DFT results

1. sodium metagallate (space group Pna2$_{1}$), Ga antisite on the Na site (Ga$_\text{Na}$): r2SCAN with HSE06 band edges (remark: further charges may be stable) number of unpaired spins in charge state +2 0.00, number of unpaired spins in charge state +1 1, number of unpaired spins in charge state 0 0.00
2. Ta$_{2}$O$_{3}$(TeO$_{3}$)$_{2}$ (space group P2$_{1}$/c), Sb dopant on a Te site (Sb$_\text{Te}$), 4e site at (0.13, 0.64, 0.82), most favorable growth conditions for the defect: r2SCAN with HSE06 band edges formation energy (charge +1, Fermi level at VBM) 0.92 eV, formation energy (charge 0, Fermi level at VBM) 1.76 eV, formation energy (charge -1, Fermi level at VBM) 3.10 eV
3. SiAs$_{4}$Se$_{8}$ (space group F$\bar{4}$3m), Si antisite on the As site (Si$_\text{As}$), under the most favorable growth conditions for the defect: r2SCAN+rVV10 with HSE06 band edges formation energy (charge +1, Fermi level at VBM) 0.68 eV, formation energy (charge 0, Fermi level at VBM) 1.23 eV, formation energy (charge -1, Fermi level at VBM) 2.02 eV
4. CuAlBr4 (space group P-42c), Mg on Cu's site: r2SCAN+rVV10 with HSE06 band edges number of unpaired spins in charge state +1 0.00, number of unpaired spins in charge state 0 1, number of unpaired spins in charge state -1 0.00
5. Sr$_{2}$W$_{2}$N$_{5}$ (space group C2/m), (001)-oriented surface, top layer N, then Sr: r²SCAN E$_{surf}$ 0.71 J m⁻²
6. olivine-type Ca$_{2}$GeS$_{4}$, (100)-oriented surface, top layer Ca, then 2 S: r2SCAN+rVV10 vertical relaxation of surface calcium (negative towards the centre of the slab) -1.28 angstrom
7. HoMoB$_{4}$ (space group Pbam): r2SCAN with HSE06 band edges p-type pinning level above the valence band edge -1.40 eV, n-type doping limit below the CBM -1.09 eV
8. CaIrO3 (space group Cmcm), dilute Si solute: r²SCAN (remark: it replaces Ir; with a chemical potential of -0.12 eV for the replaced atom) E$_{sol}$ relative to the pure solute element -5.39 eV
9. Ni$_{2}$RhTe$_{6}$ (space group P$\bar{3}$1m), (0001)-oriented surface, top layer 3 Te, then Ni$_{2}$Rh: r2SCAN+rVV10 energy per unit area to cleave the crystal 38.5 meV/Å², isotropic surface stress f (tensile positive) 0.8 N/m
10. IrGa3 (space group P42/mnm), (100) surface, ending in half a plane of Ga over 2 Ga and Ir: r²SCAN E$_{surf}$ 0.98 J m⁻²
11. ordered SrTe$_{0.75}$S$_{0.25}$ (space group P2/c), Sr/Te site exchange, charge: 0: r2SCAN+rVV10 (remark: ends as another defect, in which an exchanged atom lies far from the site that it was given) site-exchange energy for two neighboring atoms 9.15 eV
12. cupric iodate (space group P2$_{1}$/m), (103)-oriented surface, top layer I, then IO$_{3}$ (out of Cu$_{2}$I$_{2}$O$_{6}$), 2 O, I, O (out of 3 O), Cu$_{2}$IO$_{3}$ (out of Cu$_{2}$I$_{2}$O$_{6}$), 2 O, O and I, from the bulk band edges: r2SCAN+rVV10 electron affinity 3.52 eV
13. Sc$_{7}$V$_{9}$O$_{24}$ (space group P1), (010)-oriented surface, top layer O, then VO, from the bulk band edges: HSE VBM depth below vacuum 4.83 eV
14. monoclinic zirconium(IV) oxide, N dopant on an O site paired with a Sc dopant on a Zr site (N$_\text{O}$–Sc$_\text{Zr}$): PBE0 (remark: the host may rearrange around N_O–Sc_Zr(+3)) transition level ε(+3/+2) measured from the VBM 1.97 eV
15. strontium pernitride (space group I4/mmm), (001)-oriented surface, top layer N, then Sr: r²SCAN vertical relaxation of surface nitrogen (negative towards the centre of the slab) -0.03 angstrom
16. Ca$_{2}$ZnAl$_{3}$ (space group Cm), (001)-oriented surface, top layer Ca, then Zn: r²SCAN vacuum work function 2.63 eV